Compound; Symmetry; Case; Theory; Remark; Result; observed
delta-Al₃Ni₂; -; grain-boundary-free, perfectly rough surfaces (p = 0), orientationally averaged; r²SCAN + a Boltzmann size-effect model; "not checked against measurements; its bulk resistivity comes from a calculation that missed its lab check"; "square-wire resistivity at 295 K and 5 nm linewidth 35.5 μΩ cm; square-wire resistivity at 295 K and 10 nm linewidth 20.5 μΩ cm; square-wire resistivity at 295 K and 20 nm linewidth 12.7 μΩ cm; square-wire resistivity at 295 K and 50 nm linewidth 8.01 μΩ cm"; -
reduced-density amorphous InGaZnO₄ (ρ = 5.53 g cm⁻³); -; O atom (bonded to 2 In and 1 Ga at 1.84 to 2.15 Å), pristine structure from quench run 2; HSE06 on r²SCAN geometries; "such values missed their lab check; a learned potential made the glass"; ¹⁷O NMR quadrupolar coupling parameter C_Q 5.42 MHz; -
dissociative attachment process e + MoF₅Cl → Cl⁻ + MoF₅ in the gas phase; -; -; ωB97M-V//ωB97X-D3(BJ); not checked against measurements; thermochemical reaction threshold ΔE(0 K) -1.77 eV; -
gas-phase reaction Si(CH3)3(N(CH3)2) + Si(OH)(OSiH3)3 → Si(CH3)3(OSi(OSiH3)3) + HN(CH3)2; -; "second reactant: a molecular model of a lone silanol; surface modeled: silica"; PBE0-D3(BJ)//ωB97X-D3(BJ); not checked against measurements; enthalpy change from reactants to products at 298 K -75.4 kJ/mol; -
amorphous In-Ga-Zn oxide (In:Ga:Zn = 1:1:4); -; "Ga atom (bonded to 4 O; 3.30 Å from the defect) at an O vacancy holding one H (charge -1; as H on metal; the missing O was bonded to 1 Ga and 2 Zn; nearest metals Zn at 1.6 Å, Zn at 1.7 Å, Zn at 2.1 Å, Zn at 2.2 Å and Zn at 3.3 Å)"; r2SCAN; "such values missed their lab check; a learned potential made the glass; it may ionize in a larger cell; metals trap two of the electrons, and in HSE06 such forms are almost never as stable as charge +1; includes a lasting rearrangement of the glass"; "⁷¹Ga quadrupolar coupling constant C_Q -7.5 MHz; EFG asymmetry parameter η 0.45"; -
gas-phase dissociative ionization e⁻ + Si2H5(NiPr2) → SiH3SiH2NCH(CH3)2⁺ (rearranged) + iPr + 2 e⁻; -; parent molecule: (diisopropylamino)disilane; r²SCAN-D4//ωB97X-D3(BJ); not checked against measurements; thermochemical reaction threshold ΔE(0 K) 7.72 eV; -
the gas-phase reaction ReCp(C2Me2)(CO)2 → ReCp(C2Me2)(CO) + CO; -; C2Me2: 2-butyne; PBE0-D3(BJ); -; "R(Re-C_LG) in the reactant, LG = leaving group 1.892 Å; total Wiberg-Mayer bond index to the leaving ligand 1.21; relaxed force constant of the breaking bond 407 N/m; QTAIM charge of the leaving ligand in the reactant -0.35 e; electronic bond dissociation energy without fragment relaxation 334 kJ/mol"; -
Cl adatom on Cu(100); -; -; r²SCAN+rVV10; -; "d(ad–Cu), shortest, most stable site 2.46 Å; adatom z coordinate at its ground-state site, with the clean surface's topmost atom at z = 0 1.70 Å; Bader charge at the preferred adsorption site -0.58 e; absolute Hirshfeld spin moment of the adatom at its most stable site 0.00 Bohr magnetons"; -
asymmetric 21.8° grain boundary (1 -5 3)/(1 -17 5) (Σ21) in fcc Rh; -; -; PBEsol; not checked against measurements; grain boundary formation energy 1.53 J/m2; -
NiSi₂(s) formation via Ni(PF₃)₄(g) + 2 SiH₃CH₃(g) → NiSi₂(s) + 4 PF₃(g) + 2 H₂(g) + 2 CH₄(g); -; -; optB88-vdW//rev-vdW-DF2; this method missed its lab check, putting depositions too far uphill; "electronic reaction energy ΔEr 0.29 eV; reaction free energy at 200 °C with each gas at 1 bar -3.06 eV; reaction free energy at 300 °C with each gas at 1 bar -3.71 eV; reaction free energy at 400 °C with each gas at 1 bar -4.35 eV"; -
amorphous SiO₂ with 4.1 OH/nm²; -; diethyl sulfide adsorbed, cell footprint 1.45 nm²; rev-vdW-DF2//r²SCAN+rVV10; "not checked against measurements; one patch of a glass that a learned potential made; the slab has a lower form"; energy change on adsorption of the intact molecule (negative if bound) -0.97 eV; -
Si(111), with one H on each top Si atom; -; etch step (*Si)SiH(OH)2 + HF(g) → *SiH + SiHF(OH)2(g) (HF breaking the last Si-Si back bond), 1.15 nm² cell; HSE06-D3(BJ)//r²SCAN+rVV10 with a CCSD(T) cluster correction; r2SCAN+rVV10 missed its lab check on barriers; "activation barrier relative to the adsorbed reactants 1.82 eV; E(TS) − E(separated reactants) 1.43 eV; backward activation energy Ea,b (adsorbed products as reference) 3.03 eV"; -
NO-covered Si-terminated TaSi₂(101̄2); -; 1.53 nm² of surface per periodic cell; r²SCAN+rVV10//rev-vdW-DF2; "not checked against measurements; the surface itself rearranges; at best metastable in rev-vdW-DF2; the program warned about an electronic state"; average adsorption energy per adsorbate at a coverage of 9.8 nm⁻² (negative if bound) -2.12 eV; -
GaN; -; complex of F in an interstitial position and H in an interstitial position, charge 0, Cs symmetry, local vibrational mode: the 4th highest of 8; r2SCAN; may lie within the host's longitudinal optical band; "harmonic frequency 780 cm-1; harmonic vibrational frequency with one ¹⁴N atom 1.01 Å from the defect's H replaced by ¹⁵N 766 cm-1"; -
single sulfur solute atom on a substitutional site 4.6 Å below the (100) surface of tungsten; -; -; r²SCAN+rVV10 on rescaled rev-vdW-DF2 geometries; the same calculation in rev-vdW-DF2 missed its lab check on pure metals; ΔE for host + H₂S(g) → host with S replacing one W + H₂(g) + W(s) 3.22 eV; -
surface reaction AlH₃Cl(ads) + NiCl(ads) → AlH₂Cl(ads) + NiHCl(ads) on Al/Ni-terminated NiAl(110); -; -; r²SCAN+rVV10//rev-vdW-DF2; the same calculation in rev-vdW-DF2 missed its lab check; activation barrier from reactants adsorbed at infinite separation 0.35 eV; -
hexagonal CW; P6̄m2; freestanding [101̄0]-oriented nanowire, 0.65 nm in diameter,, longitudinal transport at 300 K, one 16-atom W₈C₈ unit per period; r2SCAN; "not checked against measurements; magnetic here, unlike the bulk, perhaps spuriously; functionals differ widely on its moments"; "ballistic conductance for a Fermi level shift of -0.2 eV 1.13 G₀; ballistic conductance for a Fermi level shift of -0.1 eV 0.0468 G₀; ballistic conductance for a Fermi level shift of +0.1 eV 0.0591 G₀; ballistic conductance for a Fermi level shift of +0.2 eV 1.11 G₀"; -
hexagonal Ru; P6₃/mmc; (404̄3) surface plane, non-reconstructed, misoriented from (101̄1), terraces capped by a narrowly spaced plane pair, second most energetically favorable edge termination at the PBEsol level, its lowest-coordination site being Ru with 6 nearest neighbors; r²SCAN+rVV10 on rescaled PBEsol geometries; "not checked against measurements; run without spin, though a magnetic state lies lower"; electron work function 4.79 eV; Ru (hcp, P63/mmc): work function = 4.8 eV (polycrystal)
a-In–Ga–Zn–O with cation ratio In:Ga:Zn = 10:1:1; -; "O atom (bonded to 3 In; 3.90 Å from the defect) at interstitial H (charge -1; as a hydroxyl; nearest metals In at 2.5 Å, In at 2.8 Å, In at 2.8 Å, Ga at 2.8 Å and Zn at 2.9 Å)"; r2SCAN; "not checked against measurements; a learned potential made the glass; it may ionize in a larger cell; metals trap two of the electrons, and in HSE06 such forms are almost never as stable as charge +1; includes a lasting rearrangement of the glass; without the cell's charged background, about 0.2 eV higher per unit of positive charge; with the core hole its sign may differ"; "initial-state oxygen 1s core-electron binding energy minus its mean value in the film without defects -0.67 eV; O 1s binding energy shift in the initial-state approximation, relative to the same atom without the defect -0.51 eV"; -
Al-doped Si (Fd-3m, 7.7×10²⁰ cm⁻³, 1.56 at.% substitutional Al); -; neutral dopants arranged periodically, fixed undoped r2SCAN cell, without spin-orbit interaction; HSE06 on r²SCAN geometries; this method missed its lab check; "hole optical effective mass 0.375 m_e; bare plasma energy 1.69 eV"; -
trivalent silicon defect (neighbors: 2 Ge + 1 O) near the interface of Si-lattice-matched strained Si₀.₇₅Ge₀.₂₅(001) with a HfO₂-on-SiO₂ dielectric; -; 0.4 Å into the Si0.75Ge0.25 from interface 4, the lower (001) face of Si0.75Ge0.25 against SiO2, total charge 0, reaction: Si-H + H2O → Si-OH + H2; HSE06; "one path at one site in one model; more than one step, with one saddle converged; the products have a lower arrangement; not checked against measurements"; reverse activation energy 1.44 eV; -
dissociative electron attachment to gas-phase SiOF(OH) producing SiOF⁻ and OH; -; -; B2GP-PLYP-D3(BJ)//ωB97X-D3(BJ); not checked against measurements; thermochemical reaction threshold ΔE(0 K) 2.43 eV; -
*Mo(NH₃)(CO)₃ → *Mo(CO)₃ + *NH₃ on β-Mo₂N(001) (Mo/N-terminated); -; -; r²SCAN+rVV10//rev-vdW-DF2; the same calculation in rev-vdW-DF2 missed its lab check; forward barrier Ea,fwd, referenced to the adsorbed reactant 0.95 eV; -
cubic NW; Pm3̄m; Auᵢ diffusion; r2SCAN; -; "Bader charge on Au at the saddle point -0.03 e; Au magnetic moment at the saddle point 0.0 Bohr magnetons; relaxation volume at the saddle point 17.2 Å^3; shortest Au–N separation in the transition-state geometry 2.24 Å; shortest Au–W separation in the transition-state geometry 2.60 Å"; -